We ran GGA-PBEsol on CsLaIn2I6 [R3] and found that its mean atomic volume is 48.2 Å3/atom.
When Mg2Sc2Cd3Zn [P-4m2] is calculated with HSE, the mean atomic volume is 20.4 Å3/atom.
When CrRh2 [P6_3/mmc] is calculated with r2SCAN+rVV10, the mean atomic volume is 12.9 Å3/atom.
We ran GGA-PBEsol on LaTi2PdIr [I4mm] and found that its second-order elastic constant C33 is 162.2 GPa, its second-order elastic constant C44 is 26.41 GPa, its Poisson's ratio (Hill) is 0.370, its polycrystalline longitudinal sound velocity is 4.410 km s⁻¹, its S-wave velocity of the polycrystalline material is 2.004 km s⁻¹ and its Debye temperature from elastic constants is 248.4 K.
When Ge5Se4Te [Immm] is calculated with GGA-PBEsol (remark: doubtful: the cell is unstable against strain in DFT), the polycrystalline shear modulus in the Voigt-Reuss-Hill approximation is 38.30 GPa, the Young's modulus (Voigt–Reuss–Hill average) is 95.95 GPa, the Poisson's ratio (Hill) is 0.253, the polycrystalline longitudinal sound velocity is 4.388 km s⁻¹, the S-wave velocity of the polycrystalline material is 2.524 km s⁻¹ and the Debye temperature from elastic constants is 296.6 K.
When IrCu2 [C2/m] is calculated with LDA, the average DOS within approximately ±0.2 eV of the Fermi level is 1.152 states/eV per atom.
When Pd4Se7S [P3m1] is calculated with rVV10, the mean atomic volume is 20.7 Å3/atom.
When SrMgAu2Sn2 [P-3m1] (lattice fixed to that of SrMgAu2Ga2) is calculated with HSE (remark: without LO-TO splitting), the ω_max(Γ) is 227 cm-1.
We ran HSE on Sr3Mn2O8 [R-3m] and found that its net magnetic moment μ is 0.31 Bohr magnetons per atom.
We ran PET-OMat-S (machine-learned potential) on In4AlAs2NSb2 [Cm] and found that its mean atomic volume is 26.8 Å3/atom.
When SrCa2Te3 [P-3m1] is calculated with LDA, the B0 is 43 GPa.
When KHBr2 [I4/mcm] is calculated with r2SCAN+D3(BJ), the mean atomic volume is 26.7 Å3/atom.
We ran HSE on rutile HfO2 and found that its calculated band gap is 5.62 eV. In experiments on HfO2 (phase not stated), the band gap is 5.68 eV (approximate value).
We ran GGA-PBEsol on Al3PAs2 [P3m1] (at a pressure of 3 GPa) (remark: without LO-TO splitting) and found that its ω_max(Γ) is 444 cm-1.
We ran SCAN on InAlN2 [R-3m] and found that its mean atomic volume is 10.4 Å3/atom.
When LiSc2AuO2Te2 [P-4m2] is calculated with LDA, the ΔHf is -2.01 eV/atom.
When Na3TeO3F3 [R3] is calculated with GGA-PBEsol, the mean atomic volume is 13.6 Å3/atom.
We ran LDA on Mo2GaC MAX phase [P6_3/mmc] (uniaxially strained by -1% along [1-100]) and found that its average DOS within approximately ±0.2 eV of the Fermi level is 0.566 states/eV per atom.
When AgAu5Ga2 [I4/mmm] is calculated with HISS (remark: doubtful: it relaxed to a cell whose proportions differ from the given one's by over 8%), the average DOS within approximately ±0.2 eV of the Fermi level is 0.264 states/eV per atom.
We ran LAK on TiFeCoSi [F-43m] ((001) biaxial strain, ε = +1.5%) and found that its mean atomic volume is 12.0 Å3/atom.
When CuPN2 [I-42d] (uniaxially strained by -1.2% along [001]) is calculated with r²SCAN, the elastic strain energy is 0.932 meV per atom and the uniaxial stress (tension positive) is -2.564 GPa.
When 3R-MoSe2 (uniaxially strained by -0.8% along [0001]) is calculated with rev-vdW-DF2, the mean atomic volume is 20.3 Å3/atom.
We ran optB88-vdW on TiPtS2Se2 [P3m1] (uniaxially strained by -3% along [1-100]) and found that its mean atomic volume is 20.9 Å3/atom.
When Co3PtMn4 [Im-3m] is calculated with optB88-vdW (remark: doubtful: it includes the strain energy of another functional's geometry), the ΔHf is -0.06 eV/atom.
We ran PET-MAD-S 1.6+D3(BJ) (machine-learned potential) on FrK4Br5 [Immm] and found that its polycrystalline shear modulus in the Voigt-Reuss-Hill approximation is 7.74 GPa, its Young's modulus (Voigt–Reuss–Hill average) is 19.70 GPa, its Poisson's ratio (Hill) is 0.272, its polycrystalline longitudinal sound velocity is 2.717 km s⁻¹, its S-wave velocity of the polycrystalline material is 1.520 km s⁻¹ and its Debye temperature from elastic constants is 149.0 K.
When MoAu5 [P2/m] is calculated with GGA-PBEsol, the average DOS within approximately ±0.4 eV of the Fermi level is 0.838 states/eV per atom, the near-EF spin polarization is -0.51 %, the maximum zone-centre phonon frequency ω_max of the modelled cell is 176.3 cm-1 and the maximum site-projected spin moment is 1.213 μ_B.
When Na2Pb2S3 [C2/m] (uniaxially strained by -0.75% along [001]) is calculated with r²SCAN, the mean atomic volume is 28.6 Å3/atom.
We ran PET-MAD-S 1.6 (machine-learned potential) on SrLaAu2Sb2 [P-3m1] and found that its B0 is 55 GPa.
When Ba4Mn4Sn3Ge [I4mm] is calculated with GGA-PBEsol (remark: not the ground state), the ΔHf is -0.19 eV/atom.
We ran SCAN on Sc4MoAl3 [I4/mmm] (remark: doubtful: it includes the strain energy of another functional's geometry) and found that its ΔHf is -0.39 eV/atom.
We ran r²SCAN on HfFeNiSi2 [I-4m2] (uniaxially strained by -1.6% along [001]) and found that its mean atomic volume is 13.2 Å3/atom.
When Sc4InSiC2 [P-6m2] is calculated with SevenNet-l3i5 (machine-learned potential), the ΔHf is -0.58 eV/atom.